First-principles data

| Formula | System | Method | Shortest sulfur-nickel distance [Å] | Shortest sulfur-aluminum distance [Å] | Grain boundary expansion relative to the clean boundary, measured along the boundary normal [Å] |
|---|---|---|---|---|---|
| substitutional S on the Ni site at the Σ5(310)[001] symmetric tilt grain boundary of CsCl-type NiAl | 1.29 solute atoms/nm² | DFT-r2SCAN | 2.16 | 2.33 | 0.09 |